Computed values

Mo2N [I41/amd], r2SCAN structure / LAK + Boltzmann transport with a constant mean free path (remark: not checked against measurements; the lattice has imaginary phonons at 295 K in one or more functionals) / orbital contribution to the transverse MR ratio (3-axis avg., B·λ = 100 T·nm) 1.4 % / orbital contribution to the transverse MR ratio (3-axis avg., B·λ = 1000 T·nm) 44 % / longitudinal orbital MR ratio [ρ(B) − ρ(0)]/ρ(0) at Bℓ = 100 T nm, three-axis mean 0.71 % / longitudinal orbital MR ratio [ρ(B) − ρ(0)]/ρ(0) at Bℓ = 1000 T nm, three-axis mean 20 %
ditungsten boride [I4/mcm], r²SCAN geometry / DFT-PBEsol (remark: the lattice has imaginary phonons at 295 K in one or more functionals) / v$_{F}$ (Fermi-surface average) 5.92 ×10⁵ m/s
sinoite (disilicon dinitride oxide), defect pair of an oxygen-on-nitrogen antisite and a silicon-site vacancy, charge 0, spin 1/2, about C1 symmetry, nucleus: O with 2 Si at 1.62 to 1.64 Å, 2.73 Å from the atom with the most spin / r2SCAN on HSE06 geometries (remark: in a test radical the isotropic part was over 25% off the all-electron value) / ¹⁷O Fermi contact term -16.6 MHz / anisotropic part b of the ¹⁷O hyperfine interaction (A∥ = a$_{iso}$ + 2b) -2.76 MHz
(101) surface of α-cristobalite SiO$_{2}$ bearing 2.4 trimethylsiloxy and 2.4 OH groups per nm², etch step (*O)Si(CH3)3 + HI(g) → (*O)SiI(CH3)2 + CH4(g) (HI replacing CH3), periodic surface cell, 1.63 nm² in area / r2SCAN+rVV10 (remark: not checked against measurements) / binding energy of the reactant on the surface before reaction (negative if bound) -0.17 eV / reaction energy at infinite separation of both reactants and products -1.04 eV / lowest reaction energy found among the sites, separated reactants to separated products -1.10 eV / ΔE$_{rxn}$ (separated reactants → adsorbed products, before desorption) -1.24 eV / desorption energy of the volatile product 0.20 eV
a rearranged form of fluorinated wurtzite ZnO(10-10), with F, after adsorbing 6.0 HF per nm², 1.34 nm² cell / r2SCAN+rVV10 (remark: a rebuilt layer, which a real surface needn't reach) / average Bader charge, before surface modification, on surface Zn atoms that receive 1 added F 1.38 e / average Bader charge on surface Zn atoms with 1 added F, after surface modification 1.43 e / mean bond distance ⟨r⟩ before surface treatment for the surviving backbonds to F and O of a surface Zn atom to which the treatment attaches 1 new F 2.019 Å / modified-surface average length of uncleaved back bonds to fluorine and oxygen, for surface zinc bound to 1 of the introduced fluorine atoms 2.056 Å
Sn(NMe2)4 adsorbed on bare Cu(111), non-dissociative adsorption, θ = 0.67 nm⁻² / r2SCAN+rVV10 (remark: this method missed its lab check; partly dissociated, with a bond stretched by over 18%; at best metastable, as a reacted form is lower in r2SCAN+rVV10) / adsorption energy (negative if bound) -2.51 eV
Al(C2H5)F2 adsorbed on Al-terminated RuAl(100) / detailed balance with unit sticking on r2SCAN+rVV10//rev-vdW-DF2 (remark: the same calculation in rev-vdW-DF2 missed its lab check on binding energies) / base-10 logarithm of the desorption rate constant in s⁻¹ at 200 °C -10.9 / base-10 logarithm of the desorption rate constant in s⁻¹ at 300 °C -5.8 / base-10 logarithm of the desorption rate constant in s⁻¹ at 400 °C -2.3
ion-pair production in the gas phase (e + Ir(OAc)$_{2}$ → Ir(OAc)⁺ + OAc⁻ + e) / r2SCAN-D4//ωB97X-D3(BJ) (remark: not checked against measurements) / reaction threshold energy from thermochemistry at 0 K 9.69 eV